formula; space group; case; functional; remark; E_bind (single Ar interstitial) [eV]
Pt3Si2; Cmcm; point defect Ar_i; DFT (r2SCAN); with the framework broken; -5.35